formula	method	remark	result
AgAlSe2(110)/CdGeAs2(110), lattice match 3	r2SCAN+rVV10	-	interface separation work (W_sep) 0.66 J m-2; closest approach of atoms across the junction 2.40 angstrom; potential energy step across the interfacial dipole layer 0.17 eV
Lu3Si5 contact to Si(111), with segregated Sb	r2SCAN with HSE06 band edges	this method failed its lab check	Schottky barrier height for electrons 0.04 eV; Schottky barrier height for holes 1.08 eV